Simulation summary

AlN, (V<sub>Al</sub> + O<sub>N</sub>) complex, charge +1, spin 3/2, about Cs symmetry, nucleus: Al with 4 N at 1.87 to 1.89 Å, 1.89 Å from the atom with the most spin; PBEsol on HSE06 geometries (remark: a state with opposed spins is lower; the ground state is unsure); quadrupole coupling eQVzz/h of ²⁷Al: 3.71 MHz; net spin on the atom (in its Voronoi cell): 0.002 electrons
α-Al<sub>2</sub>O<sub>3</sub> (space group R-3c), point defect In<sub>Al</sub>, charge +1, spin 1/2, about C1 symmetry, nucleus: Al with 6 O at 1.85 to 1.97 Å, 3.23 Å from the atom with the most spin; HSE06 hybrid DFT; quadrupole coupling eQVzz/h of ²⁷Al: -2.33 MHz; field-gradient asymmetry η: 0.62; net spin on the atom (in its Voronoi cell): -0.003 electrons; net s spin on the atom (in its PAW sphere): -0.001 electrons; net p spin on the atom (in its PAW sphere): -0.002 electrons